Simulation summary

With DFT (PBE), we obtain for a neutral missing Tl atom in titanium aluminum thallium nitride (Ti6AlTlN2) (Fm-3m, no. 225) (40-atom simulation cell) a mean outward displacement of first-shell atoms from the defect site of -0.015 Å and a largest displacement magnitude among host-lattice atoms of 0.030 Å.

With DFT (PBEsol), we obtain for a neutral missing Te atom in rock-salt tin telluride (32-atom simulation cell) a mean outward displacement of first-shell atoms from the defect site of -0.169 Å and a largest displacement magnitude among host-lattice atoms of 0.549 Å.